First-principles data

## Na2AuBi (Cmcm)
r2SCAN shifted to the HSE06 gap with spin–orbit coupling results
n∞: 4.73
optical dielectric constant: 22.3
refractive index n (λ = 589 nm): 3.32
long-wavelength birefringence: 2.908
refractive-index anisotropy at 589 nm: 1.193
direct optical absorption onset E_onset at 1 μm⁻¹: 0.42 eV

## Li3Sc2US6 (C2/m)
DFT (r2SCAN) results
total magnetic moment per atom: 0.25 Bohr magnetons per atom

## Sc2WNi9 (P4/mmm)
DFT (r2SCAN) results
absorptive part ε2 of the interband dielectric function averaged from 800 to 2500 nm: 37

## Ta2NbB4 (Immm)
DFT (r2SCAN) results
free-carrier plasma energy without interband screening: 6.02 eV
smallest principal value of unscreened ħω_p: 5.60 eV
first (lowest) plasmon energy: 23.45 eV
−Re(ε)/Im(ε) at a wavelength of 633 nm: 0.09
solar absorptance αs (opaque): 39 %
T_lum (film thickness 10 nm): 25 %

## AuIn2Se4 (I-4)
r2SCAN+rVV10 results
zz component of the Se electric-field-gradient tensor in its principal axis system: -11.7 ×10²¹ V/m²
asymmetry parameter η of the Se EFG tensor: 0.21

## MgGa2Te4 (I-42m)
hybrid DFT (HSE06) results
calculated energy band gap: 1.37 eV

## TaAlSi (Fdd2)
DFT (r2SCAN) results
density of states at the Fermi level with spin-orbit coupling: 0.28 per eV per atom
cohesive energy per atom with spin-orbit coupling (SOC): 5.63 eV/atom

## Ba8Bi4Zr3O24 (I4/mmm)
r2SCAN shifted to the HSE06 gap results
direct optical absorption onset E_onset at 1 μm⁻¹: 3.98 eV
calculated excess of the optical onset over the energy gap: 0.77 eV
direct optical absorption onset E_onset at 10 μm⁻¹: 4.39 eV
optical absorption coefficient for vertical transitions at a wavelength of 589 nm: 0.00 per μm
ideal PCE at 0.5 μm absorber thickness (direct transitions only): 0.2 %

## Ir2FeSi (Cmcm)
DFT (r2SCAN) results
calculated fundamental gap including spin–orbit effects: 0.00 eV

## Sr2Ir2AlSi (P4mm)
DFT (r2SCAN) results
Sr 4d contribution to N(EF) in states per eV per Sr atom: 0.63
Ir 5d contribution to N(EF) in states per eV per Ir atom: 0.23
Al 3p contribution to N(EF) in states per eV per Al atom: 0.33
Si 3p contribution to N(EF) in states per eV per Si atom: 0.29

## KBeInF6 (P21/m)
DFT (r2SCAN) results
conduction-band effective mass: 0.75 m0

## BaScHS2 (P4/mmm)
DFT (r2SCAN) results
zz component of the S electric-field-gradient tensor in its principal axis system: -1.52 ×10²¹ V/m²
asymmetry parameter η of the S EFG tensor: 0.50
size of the S NMR quadrupolar coupling CQ: 2.55 MHz
maximum sulfur nuclear quadrupole resonance (NQR) frequency: 1.33 MHz

## Ag2InAsS4 (P1)
DFT (r2SCAN) results
elastic stiffness constant C11: 46.3 GPa
elastic stiffness constant C12: 29.9 GPa
elastic stiffness constant C13: 24.6 GPa
elastic stiffness constant C22: 61.8 GPa
elastic stiffness constant C23: 34.0 GPa
elastic stiffness constant C33: 78.9 GPa

## CsDyZnTe3 (Cmcm)
r2SCAN+rVV10 results
mean net atomic charge of Cs from Bader analysis: 0.78 e
mean net atomic charge of Dy from Bader analysis: 1.79 e
mean net atomic charge of Zn from Bader analysis: 0.53 e
mean net atomic charge of Te from Bader analysis: -1.03 e

## Ba3Fe2RhO9 (P-3m1)
r2SCAN+U results
hole eff. mass (ab plane): 3.0 m0
hole effective mass along [001]: 20 m0

## SrS2O6 (strontium dithionate) (R3)
r2SCAN+rVV10 results
conduction-band effective mass: 0.90 m0

## GeOSe (P21/c)
r2SCAN+rVV10 results
zz component of the Ge electric-field-gradient tensor in its principal axis system: -2.92 ×10²¹ V/m²
asymmetry parameter η of the Ge EFG tensor: 0.20
size of the Ge NMR quadrupolar coupling CQ: 13.8 MHz
maximum germanium nuclear quadrupole resonance (NQR) frequency: 2.30 MHz
zz component of the O electric-field-gradient tensor in its principal axis system: 12.1 ×10²¹ V/m²
asymmetry parameter η of the O EFG tensor: 0.51

## ScGe (I41/amd)
DFT (r2SCAN) results
plasma frequency: 2.95 eV
rms band velocity at the Fermi level: 2.87 ×10⁵ m/s
ρ0λ product: 18.0 ×10⁻¹⁶ Ω m²
ωp,min: 2.15 eV
maximum plasma frequency: 3.28 eV
ρλ along the most favorable axis: 14.6 ×10⁻¹⁶ Ω m²

## Mo3Te2Se7Br10 (P-1)
r2SCAN+rVV10 results
ΔE(VB1–VB2): 0.00 eV

## Zr2ZnAl (Cmmm)
DFT (r2SCAN) results
resistivity–mean free path product along the worst axis: 24.7 ×10⁻¹⁶ Ω m²

## ordered Ti2Ta0.5Nb0.5 (P-1)
DFT (r2SCAN) results
density of states at the Fermi level with spin-orbit coupling: 1.30 per eV per atom
cohesive energy per atom with spin-orbit coupling (SOC): 5.33 eV/atom

## Ag6CdTe4 (I-42m)
r2SCAN+rVV10 results
absorption cross section per particle volume (C_abs/V) for a small sphere immersed in water, 400 to 700 nm: 7.3 μm²/μm³
absorption cross section per particle volume (C_abs/V) for a small sphere immersed in water, 700 to 1350 nm: 1.7 μm²/μm³

## Ba2CuGaS4 (P21/m)
hybrid DFT (HSE06) results
calculated direct band gap: 2.61 eV
calculated fundamental gap including spin–orbit effects: 2.45 eV

## In2S3 (indium sulfide) (C2/m)
r2SCAN+rVV10 shifted to the HSE06 gap results
refractive index for 589 nm light polarised at an angle of 13° to the a-axis: 2.52
refractive index along the b axis at 589 nm: 2.76
principal index of refraction at λ = 589 nm with vibration direction 16° from c: 2.89
experiment: In2S3 (γ, P-3m1): refractive index = 3.06 (300 K, As-doped)

## NpZr2F11 (Ibam)
r2SCAN+U results
zz component of the Zr electric-field-gradient tensor in its principal axis system: -6.55 ×10²¹ V/m²
asymmetry parameter η of the Zr EFG tensor: 0.38
size of the Zr NMR quadrupolar coupling CQ: 27.9 MHz
maximum zirconium nuclear quadrupole resonance (NQR) frequency: 8.14 MHz

## LaRhPd2Al4 (R-3m)
DFT (r2SCAN) results
shortest Rh–Al bond length: 2.53 Å
shortest Pd–Al bond length: 2.57 Å
shortest La–Al bond length: 3.22 Å

## MgGa4Al4 (I4/mmm)
DFT (r2SCAN) results
mean net atomic charge of Mg from Bader analysis: 1.56 e
mean net atomic charge of Ga from Bader analysis: -0.59 e
mean net atomic charge of Al from Bader analysis: 0.20 e

## Rb4AgAuSb2 (C2/m)
r2SCAN+rVV10 results
hole mass 13° off the bc-plane normal: 1.9 m0
hole mass 13° off the c-axis: 3.1 m0
hole eff. mass (b direction): 6.1 m0

## Ba8Ag2P (C2/m)
DFT (r2SCAN) results
mean atomic volume: 52.0 Å³/atom

## MnCr2RuO8 (Cmmm)
r2SCAN+U results
bulk elastic modulus: 230 GPa

## Pb15TiO17 (Pmm2)
r2SCAN+rVV10 shifted to the HSE06 gap results
n∞: 2.44
optical dielectric constant: 5.93
refractive index n (λ = 589 nm): 2.58
long-wavelength birefringence: 0.096
refractive-index anisotropy at 589 nm: 0.121
direct optical absorption onset E_onset at 1 μm⁻¹: 3.32 eV

## Rb2Al2Si3S10 (Fdd2)
r2SCAN+rVV10 results
size of the Al NMR quadrupolar coupling CQ: 3.81 MHz
maximum aluminum nuclear quadrupole resonance (NQR) frequency: 1.12 MHz